With DD-r2SCAN + one-dimensional multiphonon theory with HSE06 coupling, we obtain for a complex of a vacant O site and a H interstitial defect in monoclinic InGaZnO4 (P2/m, #10) (ordered-cation cell, O site, neighbours 3 In + 1 Zn, d_avg = 2.12 Å, M = 1 μB (q = +2), M = 0 μB (q = +1), metastable at q = +1) (remark: one charge is never the lowest (negative U); the pair isn't bound at some charges; one vibration describes it poorly; from an extrapolated curve; near or past the s-wave limit, so it only shows fast capture; such values missed their lab check badly, and real capture can be far faster) a direct multiphonon electron capture cross-section at 300 K, charge state +2 of 6.1e-12 cm².